Compound; Space group; Functional; Unit cell dimension a [Å]; b-axis lattice constant [Å]; Unit cell dimension c [Å]; Mass per unit volume [g/cc]; ⟨dNN⟩ [Å]; β (conventional cell) [°]
AuInGeSe2S2; C2, #5; DFT-HSE06; 7.897; 10.90; 5.594; 5.800; 2.352; 133.8